## amorphous HfO$_2$ with 6.7 OH/nm², reaction O-[C3H9Si]* + Hf(OiPr)4 → O-Hf(OiPr)3* + [C3H9Si]OiPr (Hf(OiPr)4 = tetraisopropoxohafnium) at a full inhibitor layer of (dimethylamino)trimethylsilane (bound by SiMe3(NMe2) + H* → SiC3H9* + C2H7N; 2.5 per nm²), supercell area of 1.19 nm²
r2SCAN+rVV10 results
remark: one patch of a glass that a learned potential made
reacting Si-O distance at the transition state (shorter of two): 1.84 Å
reacting Si-O distance at the transition state (longer of two): 2.29 Å
reacting Hf-O distance at the transition state (shorter of two): 2.13 Å
reacting Hf-O distance at the transition state (longer of two): 2.16 Å

## Mo(110), with half a layer of O in threefold hollows (2×1), bis(cyclopentadienyl)ruthenium adsorbed, 1.12 nm² cell
r2SCAN+rVV10 results
shortest distance from the molecule's C to the surface's Mo: 3.15 Å
net Bader charge of the adsorbed molecule: 0.09 e

## distorted bare cubic TaN(100) surface, reaction [C5H4N]* + MoCl5 → Cl* + [C5H4N]MoCl4* at a full inhibitor layer of pyridine (bound by pyridine → C5H4N* + ½ H2; 5.2 per nm²), supercell area of 1.54 nm²
r2SCAN+rVV10 results
remark: not checked against measurements; a structure isn't fully relaxed; from a constrained structure, not a true saddle; the ideal slab's distortion is peculiar to this cell; the reference layer relaxed to a lower form
transition-state energy (relative to the separated reactants): 2.38 eV

## silicon (100) surface, 2×1 dimer reconstruction, with one hydrogen atom on each dimer atom, reaction Si-H* + Mo(NtBu)2(NMe2)2 → Si-(Mo(NtBu)2(NMe2)2·H)* (Mo(NtBu)2(NMe2)2 = bis(tert-butylimido)bis(dimethylamido)molybdenum), 2.36 nm² periodic slab, gas held at 10 Pa
transition-state theory on rev-vdW-DF2//r2SCAN+rVV10 results
remark: this method missed its lab check on sticking probabilities; the product can fall back, so it assumes a further step that takes 1 s; with estimated vibrations
log10 of the net rate per site in s⁻¹, ignoring competing reactions (150 °C): -13.1
log10 of the net rate per site in s⁻¹, ignoring competing reactions (250 °C): -13.5
log10 of the net rate per site in s⁻¹, ignoring competing reactions (350 °C): -13.8
log10 of the net rate per site in s⁻¹, ignoring competing reactions (450 °C): -14.0

## TiN(100) (clean surface), reaction NiCp2 → Ni(C5H5)* + C5H5* (NiCp2 = bis(cyclopentadienyl)nickel) at a full inhibitor layer of aniline (bound by aniline → C6H6N* + ½ H2; 4.5 per nm²), less one molecule per cell,, 1.78 nm² periodic slab, gas held at 10 Pa
transition-state theory on optB88-vdW//r2SCAN+rVV10 results
remark: not checked against measurements; from a constrained structure, not a true saddle; with estimated vibrations
log10 of the rate constant of the reaction from the adsorbed state in s⁻¹ (250 °C): -20.5

## β-Si3N4(0001) with 6.0 OH and 6.0 NH per nm², carrying the product of O-H* + Ru(PhEt)(Et-chd) → O-Ru(PhEt)(Et-chd·H)*, reaction Ru(PhEt)(Et-chd·H)* + H2 → RuH(PhEt)(Et-chd·H)* + H* (with that H on an atom that held the fragment), 1.50 nm² periodic slab, gas held at 10 Pa
transition-state theory on ωB97M-V//r2SCAN+rVV10 results
remark: not checked against measurements; a lower path may exist; the slab has a lower form; with estimated vibrations
log10 of the rate constant of the reaction from the adsorbed state in s⁻¹ (250 °C): 1.8

## amorphous InGaZnO$_4$ with 6.9 OH/nm², reaction MoF6 → MoF5* + F* (with one of the surface's O pulled off it and onto the Mo), 1.16 nm² periodic slab, gas held at 10 Pa
transition-state theory on rev-vdW-DF2//r2SCAN+rVV10 results
remark: this method missed its lab check on sticking probabilities; a lower, reacted state exists; an approximate top, which may be no true saddle; one patch of a glass that a learned potential made; other bonds change too; the saddle covers only part of the step; the saddle may be that of another motion; the slab has a lower form; with estimated vibrations
log10 of the reverse rate constant in s⁻¹ (250 °C): 10.4

## adsorbate-free Ge(100) with p(2×2) dimer buckling, reaction Si2H6 → SiH3* + SiH3*, supercell area of 1.28 nm²
rev-vdW-DF2//r2SCAN+rVV10 results
remark: r2SCAN+rVV10 missed its lab check on barriers; a higher saddle may lie on the way; a lower path may exist; an unconfirmed saddle
activation barrier (from the adsorbed state): 0.82 eV
transition-state energy (relative to the separated reactants): 0.35 eV

## amorphous SiO$_2$ surface with an OH density of 4.1 nm⁻² and chemisorbed O-Mo(PhEt)(PhEt·H)* formed when Mo(PhEt)2 reacts at O-H* with H transferred to one ethylbenzene ligand, reaction Mo(PhEt)(PhEt·H)* + H2 → Mo(PhEt·H)(H2)* + PhEt (with the co-reactant's H-H bond parted), 1.45 nm² periodic slab, gas held at 10 Pa
transition-state theory on optB88-vdW//r2SCAN+rVV10 results
remark: not checked against measurements; a lower path may exist; one patch of a glass that a learned potential made; the precursor's own reaction is doubtful; the slab has a lower form
log10 of the rate constant of the reaction from the adsorbed state in s⁻¹ (250 °C): 1.4

## clean Cu(111), reaction CoCp(CO)2 → Co(CO)2* + C5H5* (CoCp(CO)2 = dicarbonyl(cyclopentadienyl)cobalt) at a full inhibitor layer of aniline (bound by aniline → C6H6N* + ½ H2; 5.4 per nm²), less one molecule per cell,, 1.48 nm² periodic slab, gas held at 10 Pa
transition-state theory on r2SCAN+rVV10 results
remark: not checked against measurements; a product has no bond to the surface, and might desorb; from a constrained structure, not a true saddle; the inhibitors move aside, over an unknown barrier; the product can fall back, so it assumes a further step that takes 1 s; with estimated vibrations
log10 of the net rate per site in s⁻¹, ignoring competing reactions (150 °C): -33.3
log10 of the net rate per site in s⁻¹, ignoring competing reactions (250 °C): -29.4
log10 of the net rate per site in s⁻¹, ignoring competing reactions (350 °C): -26.8

## bare Ru(0001), reaction [C4H9S]* + SiH2(NEt2)2 → NEt2* + [C4H9S]SiH2(NEt2) (SiH2(NEt2)2 = bis(diethylamino)silane) at a full inhibitor layer of butanethiol (bound by BuSH → C4H9S* + ½ H2; 5.7 per nm²), less one molecule per cell,, 1.57 nm² cell, gas at 10 Pa
transition-state theory on optB88-vdW//r2SCAN+rVV10 results
remark: not checked against measurements; from a constrained structure, not a true saddle; the final products' energy is unknown; with estimated vibrations
log10 of the net rate per site in s⁻¹, ignoring competing reactions (150 °C): -38.8
log10 of the net rate per site in s⁻¹, ignoring competing reactions (250 °C): -32.1
log10 of the net rate per site in s⁻¹, ignoring competing reactions (350 °C): -27.5

## a-Si$_2$N$_2$O (NH$_2$: 1.7 nm⁻², OH: 3.4 nm⁻², NH: 3.4 nm⁻²), reaction O-H* + RuCp2 → O-Ru(C5H5)* + CpH (RuCp2 = bis(cyclopentadienyl)ruthenium), 1.18 nm² periodic slab, gas held at 10 Pa
transition-state theory on ωB97M-V//r2SCAN+rVV10 results
remark: r2SCAN+rVV10 missed its lab check on sticking probabilities; its edge-sharing tetrahedra may be unusually reactive; one patch of a glass that a learned potential made; the product can fall back, so it assumes a further step that takes 1 s; the slab has a lower form
log10 of the net rate per site in s⁻¹, ignoring competing reactions (150 °C): -22.6
log10 of the net rate per site in s⁻¹, ignoring competing reactions (250 °C): -17.7
log10 of the net rate per site in s⁻¹, ignoring competing reactions (350 °C): -14.7
log10 of the net rate per site in s⁻¹, ignoring competing reactions (450 °C): -12.6

## clean W(110), reaction MoO2Cl2 → MoOCl2* + O* at a full inhibitor layer of butanethiol (bound by BuSH → C4H9S* + ½ H2; 6.1 per nm²), 1.48 nm² periodic slab, gas held at 10 Pa
transition-state theory on r2SCAN+rVV10 results
remark: not checked against measurements; from a constrained structure, not a true saddle; the adsorbed precursor is ionized, so this holds only at about one per cell; the inhibitors move aside, over an unknown barrier; the top may be a constrained point on the way into the layer; with estimated vibrations
log10 of the net rate per site in s⁻¹, ignoring competing reactions (250 °C): -19.6
log10 of the net rate per site in s⁻¹, ignoring competing reactions (400 °C): -15.3
log10 of the net rate per site in s⁻¹, ignoring competing reactions (550 °C): -12.6

## NiAl(110) (clean surface), reaction [C4H9S]* + MoO2Cl2 → Cl* + [C4H9S]MoO2Cl at a full inhibitor layer of butanethiol (bound by BuSH → C4H9S* + ½ H2; 6.5 per nm²), supercell area of 0.92 nm²
rev-vdW-DF2//r2SCAN+rVV10 results
remark: not checked against measurements; a lower path may exist; an inhibitor lifts off the surface, over an unknown barrier; from a constrained structure, not a true saddle; includes a rearrangement of the surface; the top may be a constrained point on the way into the layer
transition-state energy (relative to the separated reactants): 0.93 eV

## wurtzite CoO(0001) with 5.7 bridging OH per nm² (a model of cobalt's native oxide), reaction C3H9OSi* + H2 → C3H10OSi + H* at a full inhibitor layer of (dimethylamino)trimethylsilane (bound by SiMe3(NMe2) + H* → SiC3H9* + C2H7N; 2.8 per nm²), 1.40 nm² cell, gas at 10 Pa
transition-state theory on HSE06-D3(BJ)//r2SCAN+rVV10 results
remark: r2SCAN+rVV10 missed its lab check on layers' densities and losses
log10 of the net rate per site in s⁻¹, ignoring competing reactions (150 °C): -12.1
log10 of the net rate per site in s⁻¹, ignoring competing reactions (250 °C): -8.1
log10 of the net rate per site in s⁻¹, ignoring competing reactions (350 °C): -5.4
log10 of the net rate per site in s⁻¹, ignoring competing reactions (450 °C): -3.6

## model native oxide of W: a-WO$_3$, 4.1 OH nm⁻², reaction O-[C6H11]* + HfCl4 → O-HfCl3* + [C6H11]Cl at a full inhibitor layer of 3-hexyne (bound by hexyne + H* → C6H11*; 2.7 per nm²), 1.46 nm² periodic slab, gas held at 10 Pa
transition-state theory on r2SCAN+rVV10 results
remark: not checked against measurements; from a constrained structure, not a true saddle; one patch of a glass that a learned potential made; with estimated vibrations
log10 of the prefactor of the reaction from the adsorbed state in s⁻¹ (250 °C): 13.1
log10 of the rate constant of the reaction from the adsorbed state in s⁻¹ (250 °C): -5.8

## hydroxylated monoclinic ZrO2(-111), with 4.5 bridging OH per nm², carrying the product of O-H* + MoO2Br2 → O-MoO2Br* + HBr, H2 adsorbed, 1.33 nm² cell
optB88-vdW//r2SCAN+rVV10 results
remark: not checked against measurements
molecular adsorption energy (negative if bound): -0.18 eV

## Si0.5Ge0.5(100), with OH on each dimer's Si and H on its Ge, on alternate sides of the row versus amorphous SiO2 with 4.1 OH per nm², initial uptake of Mo(CO)6 with no inhibitor, precursor partial pressure 10 Pa
transition-state theory on HSE06-D3(BJ)//r2SCAN+rVV10 (no better than guessing on published processes) results
remark: r2SCAN+rVV10 missed its lab check on sticking probabilities; first steps on ideal surfaces, not a film's selectivity; one patch of a glass that a learned potential made; the slab has a lower form; this approach missed its lab check on selectivity
log10 of the uptake rate on hydroxylated SiGe over that on SiO2 (150 °C): -4.4
log10 of the uptake rate on hydroxylated SiGe over that on SiO2 (250 °C): -3.5
log10 of the uptake rate on hydroxylated SiGe over that on SiO2 (350 °C): -2.9

## clean Rh(111), reaction Ru(EtCp)2 → C14H17Ru* + H* (by C-H scission; Ru(EtCp)2 = bis(ethylcyclopentadienyl)ruthenium) at a full inhibitor layer of (dimethylamino)trimethylsilane (bound by SiMe3(NMe2) → SiC5H14N* + ½ H2; 2.0 per nm²), less one molecule per cell,, supercell area of 0.99 nm²
rev-vdW-DF2//r2SCAN+rVV10 results
remark: not checked against measurements; crowded by its periodic images; its electronic state is in doubt; r2SCAN+rVV10's magnetism here may be an artefact
activation barrier (from the adsorbed state): 0.67 eV

## non-crystalline RuO$_2$ skin on Ru(0001) carrying 3.8 OH groups per nm² (native oxide of ruthenium, modelled), reaction C5H7O2* + H2O → Hacac + OH* at a full inhibitor layer of acetylacetone (enol) (bound by Hacac + OH* → C5H7O2* + H2O; 2.5 per nm²), supercell area of 1.57 nm²
RPBE//r2SCAN+rVV10 results
remark: r2SCAN+rVV10 missed its lab check on layers' densities and losses; a higher saddle may lie on the way; an unconfirmed saddle; its electronic state is in doubt; one patch of a glass that a learned potential made; the saddle covers only an earlier part of the step
activation barrier (from the adsorbed state): 1.01 eV
transition-state energy (relative to the separated reactants): 0.82 eV

## amorphous Ta2O5 with 4.7 OH per nm², carrying the product of O-H* + Ru(acac)3 → O-Ru(acac)2* + Hacac, reaction Ru(acac)2* + H2 → RuH(acac)* + Hacac, supercell area of 1.27 nm²
r2SCAN+rVV10 results
remark: not checked against measurements; one patch of a glass that a learned potential made; the slab has a lower form
desorption energy of the gaseous product: 0.70 eV

## Si$_{0.5}$Ge$_{0.5}$(100):OH,H with OH on Si and H on Ge in each dimer, alternating sides along the row, reaction O-H* + MoF6 → O-MoF5* + HF, supercell area of 1.22 nm²
HSE06-D3(BJ)//r2SCAN+rVV10 results
remark: r2SCAN+rVV10 missed its lab check on barriers; one random arrangement of the alloy
transition-state energy (relative to the separated reactants): -0.38 eV

## bare Pt(111), MoO2Cl2 adsorbed on a full inhibitor layer of pyridine (bound by pyridine → C5H4N* + ½ H2; 4.2 per nm²), less one molecule per cell,, 1.67 nm² cell, gas at 10 Pa
transition-state theory on optB88-vdW//r2SCAN+rVV10 results
remark: not checked against measurements; with estimated vibrations
log10 of the equilibrium fractional coverage by the intact molecule, ignoring reactions (400 °C): -3.3

## Co(0001) precovered with one monolayer of H in threefold fcc hollows, bis(ethylcyclopentadienyl)ruthenium adsorbed, supercell area of 0.84 nm²
r2SCAN+rVV10 results
remark: crowded by its periodic images
shortest distance from the molecule's H to the surface's Co: 2.81 Å
net Bader charge of the adsorbed molecule: 0.03 e